First-principles data

r2SCAN meta-GGA predicts that Pd₂CuAu₃In₃ (space group P-62m, #189) has a B0 of 124 GPa.
r2SCAN+U predicts that Zn₂CoO₄ (space group P4₁22, #91) has a Zn 3d orbital occupancy per atom of 9.9, a band center ε_3d − E_VBM of occupied Zn states of -4.62 eV, a Co 3d orbital occupancy per atom of 6.9, a band center ε_3d − E_VBM of occupied Co states of -3.89 eV, an O 2p orbital occupancy per atom of 5.1 and a band center ε_2p − E_VBM of occupied O states of -3.41 eV.
r2SCAN meta-GGA predicts that Sc₄Ru₂ZnSn (space group R-3m, #166) has a Bader volume averaged over Sc sites of 11.0 Å³, a Bader volume averaged over Ru sites of 27.1 Å³, a Bader volume averaged over Zn sites of 19.8 Å³ and a Bader volume averaged over Sn sites of 26.9 Å³.
r2SCAN meta-GGA gives La₂IrPd₃Si₄ (space group P-4m2, #115) a free-carrier plasma energy without interband screening of 3.97 eV, a minimum unscreened plasma energy over polarizations of 1.89 eV, a lowest plasmon energy ħω_pl of 15.60 eV, a −ε1/ε2 at 633 nm of 0.12, a solar absorptance of an opaque sample of 43 % and a T_lum (film thickness 10 nm) of 33 %.
r2SCAN meta-GGA predicts that Fe₆Pd₅Au (space group Immm, #71) has a Bader volume averaged over Fe sites of 11.2 Å³, a Bader volume averaged over Pd sites of 16.2 Å³ and a Bader volume averaged over Au sites of 18.5 Å³.
r2SCAN meta-GGA gives LaCuAu₂ (space group C2/c, #15) a real part of the dielectric constant at a wavelength of 633 nm of -0.42 and a dielectric loss factor ε″ at 633 nm wavelength of 17.
r2SCAN+rVV10 predicts that ordered PoSe₁.₅S₀.₅ (space group C2/m, #12) has a Po 6p orbital occupancy per atom of 3.0, a Se 4p orbital occupancy per atom of 4.5, a band center ε_4p − E_VBM of occupied Se states of -1.95 eV, a S 3p orbital occupancy per atom of 4.6 and a band center ε_3p − E_VBM of occupied S states of -2.14 eV.
r2SCAN meta-GGA gives Ho2Fe2Si2C (space group C2/m) a Ho 5d partial density of states at the Fermi level per eV per Ho atom of 0.32, a Fe 3d partial density of states at the Fermi level per eV per Fe atom of 0.56, a Si 3p partial density of states at the Fermi level per eV per Si atom of 0.14 and a C 2p partial density of states at the Fermi level per eV per C atom of 0.089.